DFT results

When a Ga atom (neighbours O at 1.86, 1.87 and 1.87 Å; nearest metal Ga at 2.75 Å; 1.97 Å from the defect) with the most spin in its sphere at an O vacancy holding one H (charge 0; as H on metal; the missing O was bonded to 3 Ga; nearest metals Ga at 1.7 Å, Ga at 2.0 Å, Ga at 2.0 Å, Zn at 3.5 Å and Ga at 3.5 Å) in amorphous gallium-zinc oxide (2:1 Ga:Zn) is calculated with r2SCAN (remark: not checked against measurements; a learned potential made the glass; this method's Ga and In couplings were 30 to 70% too small in two measured radicals; the isotropic part lacks core polarization; this form is never the stable one in HSE06), the isotropic ⁶⁹Ga hyperfine interaction A_iso is 2185 MHz, the principal value of A(⁶⁹Ga) with the smallest magnitude is 2122 MHz, the principal value of A(⁶⁹Ga) with the second-largest magnitude is 2125 MHz and the ⁶⁹Ga hyperfine coupling Azz (largest-magnitude principal value) is 2307 MHz. We ran HSE06 on r2SCAN geometries on a Ga atom (neighbours O at 1.83, 1.83 and 1.84 Å; nearest metal Zn at 2.89 Å; 1.68 Å from the defect) with the most spin in its sphere at an O vacancy with one H 2.5 Å away (charge 0; as H on metal; the missing O was bonded to 1 Ga and 2 Zn; the metals nearest to the vacant site are Ga at 1.7 Å, Zn at 1.8 Å, Zn at 2.2 Å, Ga at 3.5 Å and Zn at 3.6 Å) in amorphous InGaZnO4 of low density (5.24 g/cm³) (remark: not checked against measurements; a learned potential made the glass; this method's Ga and In couplings were 30 to 70% too small in two measured radicals; the isotropic part lacks core polarization; this form is never the stable one in HSE06) and found that its isotropic ⁶⁹Ga hyperfine interaction A_iso is 1067 MHz, its principal value of A(⁶⁹Ga) with the smallest magnitude is 1006 MHz, its principal value of A(⁶⁹Ga) with the second-largest magnitude is 1006 MHz and its ⁶⁹Ga hyperfine coupling Azz (largest-magnitude principal value) is 1189 MHz. We ran HSE06 on r2SCAN geometries on a Ga atom (neighbours O at 1.80, 1.89 and 1.90 Å; nearest metal Zn at 2.66 Å; 1.83 Å from the defect) with the most spin in its sphere at an O vacancy with one H 3.4 Å away (charge 0; as H on metal; the missing O was bonded to 1 Ga and 3 Zn; the metals nearest to the vacant site are Zn at 1.7 Å, Ga at 1.8 Å, Zn at 2.0 Å, In at 3.2 Å and Ga at 3.5 Å) in amorphous 3:2:1 indium-gallium-zinc oxide (remark: not checked against measurements; a learned potential made the glass; this method's Ga and In couplings were 30 to 70% too small in two measured radicals; the isotropic part lacks core polarization; this form is never the stable one in HSE06) and found that its isotropic ⁶⁹Ga hyperfine interaction A_iso is 1695 MHz, its principal value of A(⁶⁹Ga) with the smallest magnitude is 1616 MHz, its principal value of A(⁶⁹Ga) with the second-largest magnitude is 1620 MHz and its ⁶⁹Ga hyperfine coupling Azz (largest-magnitude principal value) is 1850 MHz. We ran r2SCAN on a Ga atom (neighbours O at 1.84, 1.85, 1.88 and 1.90 Å; nearest metal Ga at 3.08 Å; 4.25 Å from the defect) at an O vacancy holding one H (charge 0; as H on metal; the missing O was bonded to 2 Ga and 2 Zn; nearest metals Zn at 1.8 Å, Ga at 1.9 Å, Ga at 2.0 Å, Zn at 2.2 Å and Ga at 3.3 Å) in amorphous gallium-zinc oxide (5:1 Ga:Zn) (remark: not checked against measurements; a learned potential made the glass; it may ionize in a larger cell; this method's Ga and In couplings were 30 to 70% too small in two measured radicals; the isotropic part lacks core polarization; this form is never the stable one in HSE06) and found that its isotropic ⁶⁹Ga hyperfine interaction A_iso is 121 MHz, its principal value of A(⁶⁹Ga) with the smallest magnitude is 118 MHz, its principal value of A(⁶⁹Ga) with the second-largest magnitude is 119 MHz and its ⁶⁹Ga hyperfine coupling Azz (largest-magnitude principal value) is 125 MHz. We ran r2SCAN on a Ga atom (neighbours O at 1.82, 1.93 and 1.95 Å; nearest metal Ga at 2.87 Å; 1.9 Å from the defect) with the most spin in its sphere at an O vacancy holding one H (charge 0; as H on metal; the missing O was bonded to 1 Ga and 3 Zn; nearest metals Zn at 1.8 Å, Zn at 1.9 Å, Ga at 1.9 Å, Ga at 2.9 Å and Zn at 3.0 Å) in amorphous gallium-zinc oxide (1:1 Ga:Zn) (remark: not checked against measurements; a learned potential made the glass; it may ionize in a larger cell; this method's Ga and In couplings were 30 to 70% too small in two measured radicals; the isotropic part lacks core polarization; this form is never the stable one in HSE06) and found that its isotropic ⁶⁹Ga hyperfine interaction A_iso is 3676 MHz, its principal value of A(⁶⁹Ga) with the smallest magnitude is 3608 MHz, its principal value of A(⁶⁹Ga) with the second-largest magnitude is 3610 MHz and its ⁶⁹Ga hyperfine coupling Azz (largest-magnitude principal value) is 3809 MHz.